Calculated properties

Calculations on Sr<sub>2</sub>ScTaS<sub>6</sub> [P2<sub>1</sub>/c, #14] with HSE06 + spin-orbit coupling yield a undoped carriers of each sign (900 K) of 5.5e+15 per cm³. Calculations on holes in Mg<sub>2</sub>ScNbN<sub>4</sub> [P2/m, #10] with HSE06 + spin-orbit coupling yield a Seebeck coefficient at 900 K (doping 1e+18 per cm³) of 694 μV/K, a Seebeck coefficient at 900 K (doping 1e+19 per cm³) of 524 μV/K, a Seebeck coefficient at 900 K (doping 1e+20 per cm³) of 332 μV/K and a Seebeck coefficient at 900 K (doping 1e+21 per cm³) of 162 μV/K. Calculations on Na<sub>2</sub>BaCuV<sub>2</sub>O<sub>8</sub> [C2/c, #15] with r2SCAN meta-GGA yield a rms displacement at 298 K (Cu, a) of 0.089 Å, a rms displacement at 298 K (Cu, b) of 0.102 Å, a rms displacement at 298 K (Cu, c) of 0.085 Å, a rms displacement at 298 K (V, a) of 0.079 Å, a rms displacement at 298 K (V, b) of 0.084 Å and a rms displacement at 298 K (V, c) of 0.078 Å. Calculations on electrons in SrHfO<sub>3</sub> [Cmcm, #63] with HSE06 + spin-orbit coupling yield a highest power factor over relaxation time (with a coefficient of at least 100 microvolt per K, 300 K) of 4.4 ×10¹⁰ W/(m K² s) and a highest power factor over relaxation time (with a coefficient of at least 100 microvolt per K, 600 K) of 19 ×10¹⁰ W/(m K² s). Calculations on LiMnO<sub>4</sub>·3H<sub>2</sub>O [P6<sub>3</sub>mc, #186] with r2SCAN+rVV10 yield an isochoric specific heat at 298 K of 1.21 J/(g K). With r2SCAN meta-GGA, we obtain for YGe<sub>2</sub> [Cmmm, #65] (for T = 300 K) (remark: metallic, and in good metals electrons carry most of the heat; the lattice part leaves out scattering by electrons, so may be too high) an electronic thermal conductivity by Wiedemann Franz at 300 K of 13 W/(m K), a lattice thermal conductivity within one 100 nm grain (a) of 1.5 W/(m K), a lattice thermal conductivity within one 100 nm grain (b) of 0.61 W/(m K) and a lattice thermal conductivity within one 100 nm grain (c) of 1.9 W/(m K). Calculations on AuSbO3 [C2/m] with HSE06 + spin-orbit coupling yield a undoped Seebeck coefficient (third, 300 K) of -271 μV/K, a undoped Seebeck coefficient (third, 600 K) of -154 μV/K and a undoped Seebeck coefficient (third, 900 K) of -118 μV/K. With r2SCAN meta-GGA, we obtain for AuIn<sub>5</sub>S<sub>8</sub> [F-43m, #216] a mean phonon frequency (Au) of 40 cm-1, a mean phonon frequency (In) of 116 cm-1 and a mean phonon frequency (S) of 243 cm-1. Calculations on MgMn<sub>5</sub>O<sub>8</sub> [I-4m2, #119] with r2SCAN+U yield a calculated least direct gap of 1.47 eV. Calculations on trigonal SrGe<sub>2</sub> with r2SCAN meta-GGA yield a plasma energy of 1.6 eV, a root mean square Fermi speed of 0.51 ×10⁶ m/s, a states of both spins at Fermi level of 0.09 per eV per atom, an electron phonon coupling lambda of 0.15, a transport electron phonon coupling of 0.13 and a phonon energy below which half of the transport coupling lies of 15 meV. Calculations on holes in Cs<sub>2</sub>LiAl<sub>3</sub>F<sub>12</sub> [R-3m, #166] with HSE06 + spin-orbit coupling (remark: The holes are so heavy that they may hop rather than move in bands, which the calculation assumes) yield a Seebeck coefficient at 600 K (doping 1e+18 per cm³) of 902 μV/K, a Seebeck coefficient at 600 K (doping 1e+19 per cm³) of 703 μV/K, a Seebeck coefficient at 600 K (doping 1e+20 per cm³) of 505 μV/K and a Seebeck coefficient at 600 K (doping 1e+21 per cm³) of 307 μV/K. With r2SCAN meta-GGA, we obtain for AlTaO<sub>4</sub> [Pnc2, #30] (for T = 300 K) a median free path (heat carriers) of 42 nm, a median speed (heat carriers) of 3.3 km/s and a median lifetime (heat carriers) of 10 ps.